Simulation summary

1. fluorite-type strontium fluoride(110) slab, t_film = 10.0 Å: HSE06@PBE calculated smallest direct gap 7.479 eV
2. SnGeBr2I2 (P2/m): HSE06@PBE calculated smallest direct gap 2.350 eV
3. InAlS3 (R-3), (10-10) surface, 3.7 Å film: HSE06@PBE calculated smallest direct gap 2.985 eV
4. HfTiO4 (P21/m), (010) surface, 5.8 Å film: DFT-HSE06 calculated smallest direct gap 5.869 eV
5. HfZr2TiS8 (Amm2), sheet, thickness of 2 layers: DFT-HSE06 calculated smallest direct gap 2.006 eV
6. ordered Ga0.8Al0.2As(010) slab (Cm), t_film = 6.1 Å: vdW-DF (remark: doubtful: the k-points may have missed a band edge, or a crossing of bands) calculated smallest direct gap 0.899 eV [experiment: Ga0.8Al0.2As (alloy, F-43m): band gap 1.7 eV (film, host layers of quantum well solar cell)]
7. cinnabar cadmium telluride: HSE06@PBE calculated smallest direct gap 0.906 eV [experiment: CdTe (sphalerite, F-43m): band gap 1.5 eV (at Γ)]
8. lonsdaleite germanium(11-20) slab, 8.0 Å thick hydrogen-passivated film: DFT-PBEsol calculated smallest direct gap 1.620 eV